Computed values

[r²SCAN] Y2MnGe3 (Pmm2): average QTAIM charge of Y = 1.65 e, average QTAIM charge of Mn = -0.11 e, average QTAIM charge of Ge = -1.06 e
[r²SCAN] Ni7GaB2 (I4/mmm): optical dielectric constant (real part, 633 nm) = -5.7, imaginary part of the relative permittivity at 633 nm = 22
[r2SCAN+rVV10] monoclinic Rb₂ErTmSe₄ (P2/m, monoclinic): hole effective mass along the a axis = 0.49 mₑ, b-axis hole mass mh,b = 0.49 mₑ, mh* (⊥ ab plane) = 3.6 mₑ
[r2SCAN+rVV10] monoclinic C₆H₈BrN₃O₂ (P2₁/c, monoclinic): E_form = -0.11 eV atom⁻¹
[r²SCAN] tetragonal YCuAuGa₂ (P4/nmm, tetragonal): Fermi-level DOS projected onto Y 4d orbitals (per eV per Y atom) = 0.85, Fermi-level DOS projected onto Cu 3d orbitals (per eV per Cu atom) = 0.11, Fermi-level DOS projected onto Au 5d orbitals (per eV per Au atom) = 0.13, Fermi-level DOS projected onto Ga 4s orbitals (per eV per Ga atom) = 0.044, Fermi-level DOS projected onto Ga 4p orbitals (per eV per Ga atom) = 0.39
[r2SCAN shifted to the HSE06 gap] Rb3H2(BH4) (Cmc21): direct optical absorption onset E_onset at 1 μm⁻¹ = 4.61 eV, calculated blueshift of the absorption onset from the bandgap = 0.09 eV, direct optical absorption onset E_onset at 10 μm⁻¹ = 4.74 eV, direct absorption coefficient at 589 nm = 0.00 per μm, ideal solar cell efficiency for a 0.5 μm thick absorber with direct absorption only = 0.0 %
[r2SCAN + spin-orbit coupling] monoclinic MgCdBr₄ (C2/m, monoclinic): VB spin splitting = 0.00 meV, valence-band spin-splitting constant = 0.00 eV Å, spin-orbit-induced spin splitting in the conduction band = 0.00 meV, CB spin-splitting coefficient α = 0.00 eV Å
[r²SCAN] trigonal Ti₂Co₃In (P3̄m1, trigonal): saturation magnetic polarisation Js = 0.29 T, spin polarization ratio at the Fermi level = 89 %
[r2SCAN+rVV10] hexagonal Ba₃AsP₂ (P6̄2m, hexagonal): density of states effective mass for electrons = 0.50 mₑ, effective density of states in the conduction band at 300 K = 8.9e+18 cm⁻³, energy of the next conduction band above the lowest one = 0.23 eV, effective mass of holes = 1.5 mₑ, valence-band density-of-states effective mass = 2.7 mₑ, effective density of states in the valence band at 300 K = 1.1e+20 cm⁻³
[HSE] K2SrFeO4 (I-4): calculated Eg^dir = 3.11 eV
[r2SCAN + spin-orbit coupling] LiSc(CN2)2 (Pbcn): VB spin splitting = 0.00 meV, valence-band spin-splitting constant = 0.00 eV Å, spin-orbit-induced spin splitting in the conduction band = 0.00 meV, CB spin-splitting coefficient α = 0.00 eV Å
[r²SCAN] monoclinic La₂FeGe₂ (C2/m, monoclinic): first-neighbor distance r(Fe–Ge) = 2.46 Å, first-neighbor distance r(La–Ge) = 3.06 Å
[r2SCAN+rVV10] orthorhombic Ba₄PAt₃ (Cmmm, orthorhombic): calculated Eg = 0.00 eV
[r2SCAN+rVV10] triclinic AsBr₅Cl₆ (P1̄, triclinic): mean As Bader volume = 9.8 Å³, mean Br Bader volume = 31.3 Å³, mean Cl Bader volume = 29.0 Å³
[r²SCAN] tetragonal LaAg₂As₂ (I4/mmm, tetragonal): interband contribution to ε2 at 3 eV = 11, interband contribution to ε2 at 5 eV = 7.2
[r2SCAN+rVV10] monoclinic RbSb (P2₁/c, monoclinic): conduction-band effective mass = 0.51 mₑ